DFT results

When NiAs-type SeTi [P6_3/mmc, #194] is calculated with r²SCAN, the theoretical band gap is 0.00 eV.
We ran r²SCAN on monoclinic Mn2TiO6 (manganese titanium oxide) [P2_1, #4] and found that its rigidity modulus is 120 GPa and its Young's modulus is 299 GPa.
We ran r²SCAN on BiPtIr2O6 [Cmmm] and found that its bulk modulus K is 230 GPa.
When monoclinic NiRuCl6 (nickel ruthenium chloride) [C2, #5] is calculated with r2SCAN+U+rVV10, the mass per unit volume is 3.46 g/cm³, the decomposition energy (negative if stable) is 3 meV per atom and the density of states at the Fermi level is 0.09 per eV per atom.
We ran r2SCAN+U on orthorhombic FeMoO4 (iron molybdenum oxide) [Pnc2, #30] and found that its total magnetic moment per atom is 0.00 μB/atom.
We ran r²SCAN on tetragonal Li2PdH2 (lithium palladium hydride) [I4/mmm, #139] and found that its cell volume per atom is 9.8 Å³ per atom.
When orthorhombic TiRhBi3 intermetallic [Cmmm, #65] is calculated with r2SCAN+rVV10, the E_form is -0.22 eV atom⁻¹.
When monoclinic Ni5Pt2 intermetallic [C2/m, #12] is calculated with r²SCAN, the mass per unit volume is 13.45 g/cm³, the decomposition energy (negative if stable) is 17 meV per atom, the cohesion energy is 5.02 eV atom⁻¹ and the density of states at the Fermi level is 1.06 per eV per atom.
When triclinic O6Sc2SiSr [P-1, #2] is calculated with r²SCAN, the cell volume per atom is 12.8 Å³ per atom.
We ran r2SCAN+rVV10 on monoclinic ZnScInSe4 (zinc scandium indium selenide) [P2_1/m, #11] and found that its E_form is -1.18 eV atom⁻¹.
We ran r²SCAN on the (100) surface of Ba2Nb5O9 [P4/mmm] and found that its surface energy σ is 1.33 J m-2.
When monoclinic Sr3GdAl8O16 (strontium gadolinium aluminum oxide) [P2_1, #4] is calculated with r²SCAN, the maximum on-site magnetic moment is 6.97 μ_B, the μ_0M_s is 0.00 T and the energy advantage of parallel spin alignment over the best alternative arrangement is -64 meV per magnetic atom.
We ran a learned potential, quasi-harmonic to first order, on a structure that the potential relaxed and DFT didn't on orthorhombic Zr4O (zirconium oxide) [Cmce, #64] and found that its average linear thermal expansion coefficient at room temperature (machine-learning potential) is 6.9 10⁻⁶/K, its mean αL (ML potential, 300–1000 K) is 7.4 10⁻⁶/K, its thermodynamic Grüneisen parameter at room temperature computed with a machine-learned interatomic potential is 1.33, its thermal pressure coefficient αK_T at room temperature (MLIP) is 2.63 MPa/K, its linear thermal expansion coefficient along the a axis at room temperature from a machine-learning potential is 4.8 10⁻⁶/K and its MLIP-predicted axial thermal expansion coefficient αb at room temperature is 7.0 10⁻⁶/K.
We ran r²SCAN on cubic TaMn3C (tantalum manganese carbide) [Pm-3m, #221] and found that its rigidity modulus is 123 GPa and its Young's modulus is 308 GPa.
We ran r²SCAN on monoclinic Ge2N2O [C2/m, #12] and found that its E_form is -0.55 eV atom⁻¹.
We ran r²SCAN on monoclinic Cu2Al2O5 (copper aluminum oxide) [P2/c, #13] and found that its E_form is -2.13 eV atom⁻¹.